## CeO2 (Fm-3m), cleavage on the (110) plane, fluorite-type structure, with a stepped cut in a cell of 3.85 × 10.88 Å
HSE06 on r²SCAN geometries results
remark: not checked against measurements; may depend on the slab's thickness
Griffith work of fracture after relaxation (both fracture surfaces together, lowest-energy structure identified by r2SCAN): 2.07 J/m^2

## cobalt (P6$_{3}$/mmc), cleavage along a (0001) plane doped with Cr at Co sites, Γ_Cr = 4.78 nm⁻² (1 per 4 primitive 2D cells), cell charge q = 0, cleaved between atomic planes spaced by 1.98 Å
RPBE on rescaled PBEsol geometries results
remark: not checked against measurements
relaxed work of separation W$_{sep}$ (both surfaces combined): 3.85 J/m^2

## boron arsenide (F$\bar{4}$3m), cleavage fracture on (110) planes, boron and arsenic in the top layer of each fracture surface, split between planes spaced 1.69 Å apart
PBEsol on rescaled r²SCAN geometries results
remark: not checked against measurements
relaxed work of separation W$_{sep}$ in the 1×1 surface cell (both surfaces combined): 3.37 J/m^2
rigid W$_{sep}$ (both faces together, unrelaxed): 5.00 J/m^2
σ$_{max}$ of the rigid traction–separation curve (estimated at the r²SCAN peak position): 36.5 GPa

## rhodium metal (Fm$\bar{3}$m), (111) cleavage through a layer of substitutional V on Rh sites, Γ_V = 4.0 nm⁻² (1 per 4 primitive 2D cells), cell charge q = 0, cleaved between atomic planes spaced by 2.19 Å
RPBE on rescaled r²SCAN geometries results
remark: not checked against measurements; may be of another magnetic state
relaxed work of separation W$_{sep}$ (both surfaces combined): 3.96 J/m^2